DFT results

InGaS<sub>2</sub> (#160), 2D form, N = 3 layers | vdW-DF | cleavage energy 0.3 J/m2